DFT results

Compound; Space group; Case; Functional; Remark; Site spin magnetisation (Voronoi-cell integration) [electrons]
4H-SiC; P63mc; Ga on Si's site next to interstitial F, 4H polytype, charge -1, spin 1/2, on the hexagonal site of Si, about C1 symmetry, nucleus: Si with 4 C at 1.83 to 1.89 Å, 1.83 Å from the atom with the most spin, mean of 2 alike; DD-PBE0 on HSE06 geometries; this charge is never the stable one; 0.012
monoclinic HfO₂; P2₁/c, No. 14; Nb_Hf-F_O associate, charge -1, spin 1/2, on the O site with 3 Hf at a mean 2.08 Å, about C1 symmetry, nucleus: Hf with 6 O at 2.04 to 2.20 Å and 1 F at 2.22 Å, 3.58 Å from the atom with the most spin; r²SCAN on HSE06 geometries; this charge is never the stable one; 0.001
ZrHfO₄; Pc, No. 7; Co_Hf defect, polar orthorhombic phase, Hf and Zr in alternate (001) planes, charge +1, spin 1, about C1 symmetry, nucleus: Co with 6 O at 1.85 to 1.95 Å, part of the defect and with the most spin; PBEsol on HSE06 geometries; "a lower, rearranged state exists; the ground state is unsure; another electronic state than HSE06's"; 1.002
diamond cubic Si; -; Ag_Si defect, charge +1, spin 1, about Cs symmetry, nucleus: Si with 4 Si at 2.35 to 2.36 Å, 6.79 Å from the atom with the most spin, mean of 5 alike; PBEsol on HSE06 geometries; the ground state is unsure; 0.031
3C-GaP; -; V_Ga-N_P associate, charge -2, spin 1/2, about C1 symmetry, nucleus: P with 4 Ga at 2.36 to 2.38 Å, 3.94 Å from the atom with the most spin; r²SCAN on HSE06 geometries; -; 0.027